Simulation summary

Formula; Symmetry; Functional; Electron effective mass m* [m_e]
FrKH4; P1; r2SCAN; 1.20